Calculated properties

Formula & Case & Functional & Remark & N_s↑ − N_s↓ in the atom's PAW sphere [electrons] & p-electron spin moment of the atom within its PAW sphere [electrons] & d-projected spin population within the atomic PAW sphere [electrons] \\
\hline
a-InGaZnO₄ (low density, 4.75 g/cc) & In atom (neighbours O at 2.08, 2.11, 2.27 and 2.39 Å; nearest metal Ga at 3.07 Å; 2.01 Å from the defect) with the most spin in its sphere at an O vacancy (charge +1; the missing O was bonded to 3 In and 1 Ga; nearest metals In at 2.0 Å, In at 2.3 Å, In at 2.5 Å, Ga at 2.7 Å and Zn at 3.5 Å) & LAK on r2SCAN geometries & a learned potential made the glass; this form is never the stable one in HSE06 & 0.129 & 0.077 & 0.001 \\